amorphous SiO2 with 4.1 OH per nm², band of the C-C stretch of CH bonded to two C and Hf (2 modes per cell) at the reacting site after the step O-H* + (O)2Hf(C5H5)(NMe2)* → (O)3Hf(C5H5)* + HNMe2 (earlier: HfCp(NMe2)3 binds at O-H and loses NMe2 as HNMe2, then the grafted group loses NMe2 as HNMe2 to another O-H), 1.5 nm² cell | rev-vdW-DF2 (remark: not checked against measurements; one small patch, and a learned potential made the glass; the product may have lower forms) | infrared intensity (per cell, field normal to the surface): 0.1 km/mol
Si(110) covered with hydrogen except at the reacting site, band of the Ge-Si stretch of SiH bonded to two Cl and Ge (one mode per cell) at the reacting site after the step SiH2Cl2(g) → SiHCl2* + H* (at two bonded surface atoms (bare Ge and bare Ge)), simulation cell of 1.3 nm² | rev-vdW-DF2 (remark: not checked against measurements; the product may have lower forms) | infrared intensity (per cell, field normal to the surface): 0.1 km/mol
amorphous Si3N4 surface terminated with 4.3 NH2 and 4.3 NH groups per nm², band of the Si-N stretch of NH2 bonded to Si (3 modes per cell) at the reacting site before the step N-H* + Hf(NMe2)4 → N-Hf(NMe2)3* + HNMe2, simulation cell of 1.2 nm² | r2SCAN+rVV10 (remark: not checked against measurements; one small patch, and a learned potential made the glass) | infrared intensity (per cell, field normal to the surface): 66 km/mol
bare Ru(0001), band of the skeletal bend at N bonded to two C, Ru and Ta (mixed with the Ta-N stretch of N bonded to two C, Ru and Ta; rock of CH3 bonded to N; the higher in wavenumber of 2 such; 2 modes per cell) at the reacting site after the step Ta(NMe2)5 → Ta(NMe2)4* + NMe2*, 1.0 nm² cell | r2SCAN+rVV10 (remark: not checked against measurements; the product may have lower forms) | infrared intensity (per cell, field normal to the surface): 0.4 km/mol